Simulation summary

r²SCAN run on Ti8C2N3 (C2/m), (110) surface, 15.3 Å film finished: ⟨d_NN⟩ = 2.056 Å, film thickness (nucleus to nucleus) = 13.82 Å, separation of the closest pair of atoms = 1.977 Å
r²SCAN run on AuIn2Sn2Sb (R-3m), (11-20) surface, 5.4 Å film finished: ⟨d_NN⟩ = 2.841 Å, film thickness (nucleus to nucleus) = 2.733 Å, separation of the closest pair of atoms = 2.727 Å
r²SCAN run on In5N2P3 (Cm), (010) surface, 3.9 Å film finished: ⟨d_NN⟩ = 2.197 Å, film thickness (nucleus to nucleus) = 3.264 Å, separation of the closest pair of atoms = 2.059 Å
GGA-PBEsol run on calcium lanthanum silver telluride (CaLaAgTe3) (P2_1/m), (010)-oriented surface, 4.3 Å slab finished: ⟨d_NN⟩ = 2.869 Å, film thickness (nucleus to nucleus) = 3.690 Å, separation of the closest pair of atoms = 2.726 Å
r²SCAN run on orthorhombic LaTiO3(100) surface, 5.6 Å slab finished: ⟨d_NN⟩ = 2.007 Å, film thickness (nucleus to nucleus) = 4.660 Å, separation of the closest pair of atoms = 1.849 Å
r2SCAN+D3(BJ) run on titanium tin platinum selenide (TiSn2Pt2Se10) (C2/m), 2D sheet, N = 2 layers finished: ⟨d_NN⟩ = 2.557 Å, out-of-plane distance between the outermost atoms = 9.143 Å, average spacing between neighboring layers = 5.955 Å
HSE run on lead cadmium sulfide (Pb5CdS6) (P-3m1), (10-10)-oriented surface, 3.6 Å slab finished: ⟨d_NN⟩ = 2.614 Å, film thickness (nucleus to nucleus) = 3.963 Å, separation of the closest pair of atoms = 2.520 Å
r²SCAN run on Zr4NbC4 (I4/m), (001) surface, 9.3 Å film finished: ⟨d_NN⟩ = 2.221 Å, film thickness (nucleus to nucleus) = 7.102 Å, separation of the closest pair of atoms = 2.190 Å
r²SCAN run on Y5Sc4Rh4 intermetallic (I4/m), (101)-oriented surface, 7.8 Å slab finished: ⟨d_NN⟩ = 2.692 Å, film thickness (nucleus to nucleus) = 6.994 Å, separation of the closest pair of atoms = 2.561 Å
r²SCAN run on TiSiSb(100) surface (P4/nmm), 5.4 Å slab finished: ⟨d_NN⟩ = 2.658 Å, film thickness (nucleus to nucleus) = 3.892 Å, separation of the closest pair of atoms = 2.476 Å
GGA-PBEsol run on zirconium selenide (Zr3Se), (110)-oriented slab, t ≈ 8 Å, outermost Zr atoms replaced with Sn finished: ⟨d_NN⟩ = 2.673 Å, out-of-plane distance between the outermost atoms = 6.783 Å, separation between a replacement atom and the closest atom in the rest of the thin film = 2.739 Å
r2SCAN+rVV10 run on SnPS3 (R-3), sheet, 1 layer finished: ⟨d_NN⟩ = 2.199 Å, out-of-plane distance between the outermost atoms = 3.333 Å, lattice constant a = 6.574 Å